Calculated properties

r2SCANh run on Sr4PSbI2 (P2/m) finished: computed width of the largest electronic gap close to E_F = 1.871 eV, computed energy gap between occupied and unoccupied states = 1.871 eV
hybrid DFT (HSE06) run on CsSiP2O7F (P2_1) finished: computed width of the largest electronic gap close to E_F = 7.300 eV, computed energy gap between occupied and unoccupied states = 7.300 eV
hybrid DFT (HSE06) run on TiIrCoSi (F-43m), As_Si, 1 in 8 (remark: not the ground state) finished: computed width of the largest electronic gap close to E_F = 0.738 eV, computed energy gap between occupied and unoccupied states = 0.000 eV, total magnetic moment per cell = 17 Bohr magnetons, largest local magnetic moment (spin contribution) = 1.796 Bohr magnetons
hybrid DFT (HSE06) run on LuPb2SbO6 (C2/m), neutral Lu-on-Pb antisite, 30-atom cell finished: computed width of the largest electronic gap close to E_F = 2.915 eV, computed energy gap between occupied and unoccupied states = 0.000 eV
GAM run on chalcopyrite MgSiP2, Ir_Si, 1 in 10 (remark: doubtful) finished: computed width of the largest electronic gap close to E_F = 0.557 eV; vs experiment: undoped MgSiP2 (chalcopyrite, I-42d): band gap = 2.03 eV
hybrid DFT (HSE06) run on HfSn3S7Se (R3m), Va_S× (site 2 of 3), 24-atom cell finished: computed width of the largest electronic gap close to E_F = 1.000 eV, computed energy gap between occupied and unoccupied states = 1.000 eV
PBEsol0 run on stannite Cu2CdSnSe4 (I-42m), Si_Sn, 20% Si (remark: doubtful: differences from other cells or methods may come from unequal k-meshes, smearings or other settings) finished: computed width of the largest electronic gap close to E_F = 1.435 eV, computed energy gap between occupied and unoccupied states = 1.435 eV; vs experiment: undoped Cu2CdSnSe4 (tetragonal, I-42m): band gap = 0.96 eV
hybrid DFT (HSE06) run on Ag2CdSnS2Se2 (C2) finished: computed width of the largest electronic gap close to E_F = 1.046 eV, computed energy gap between occupied and unoccupied states = 1.046 eV
HISS run on stannite Cu2ZnSnSe4, Ti_Sn, 1 in 5 finished: computed width of the largest electronic gap close to E_F = 1.391 eV, computed energy gap between occupied and unoccupied states = 1.391 eV; vs experiment: undoped Cu2ZnSnSe4 (I-4): band gap = 0.96 eV (300 K, direct, optical absorption)
HSEsol run on Sr2CoTaO6 (Fm-3m) finished: computed width of the largest electronic gap close to E_F = 3.865 eV, computed energy gap between occupied and unoccupied states = 3.865 eV
hybrid DFT (HSE06) run on InAl3As3Sb (Amm2) finished: computed width of the largest electronic gap close to E_F = 1.267 eV, computed energy gap between occupied and unoccupied states = 1.267 eV
DFT (r2SCAN) run on AgZn2InS4 (I-42m), Se_S, 1 in 16 finished: computed width of the largest electronic gap close to E_F = 1.471 eV, computed energy gap between occupied and unoccupied states = 1.471 eV; vs experiment: undoped Ag0.5In0.5ZnS2 (alloy): optical gap = 1.95 eV (solid solution of ZnS and AgInS2)
TASK run on chalcopyrite ZnSnAs2, Ga_Zn, 1 in 8 finished: computed width of the largest electronic gap close to E_F = 0.624 eV, computed energy gap between occupied and unoccupied states = 0.000 eV; vs experiment: undoped ZnSnAs2 (chalcopyrite, I-42d): band gap = 0.73 eV (at Γ)
hybrid DFT (HSE06) run on Sc2In3Ga3N8 (P3m1), Va_In× (site 1 of 3), 48-atom cell finished: computed width of the largest electronic gap close to E_F = 0.439 eV, computed energy gap between occupied and unoccupied states = 0.439 eV, total magnetic moment per cell = 3 Bohr magnetons, largest local magnetic moment (spin contribution) = 0.673 Bohr magnetons
HSE12s run on AuI (Fddd), Ni_Au, 1 in 16 finished: computed width of the largest electronic gap close to E_F = 2.315 eV, computed energy gap between occupied and unoccupied states = 2.315 eV, total magnetic moment per cell = 1 Bohr magnetons, largest local magnetic moment (spin contribution) = 1.009 Bohr magnetons
DD-r2SCANH run on orthorhombic SiSe2 (Ibam), Mn_Si, 1 in 12 finished: computed width of the largest electronic gap close to E_F = 1.655 eV, computed energy gap between occupied and unoccupied states = 1.439 eV, total magnetic moment per cell = 3 Bohr magnetons, largest local magnetic moment (spin contribution) = 3.779 Bohr magnetons; vs experiment: undoped SiSe2 (phase not stated): band gap = 2.4 eV